First-principles data

Within PBEsol+D3(BJ), CuPt-ordered In2AsSb (R3m) (remark: doubtful: it includes the strain energy of another functional's geometry) is found to have an energy relative to the P4mm structure of -56.54 meV/atom.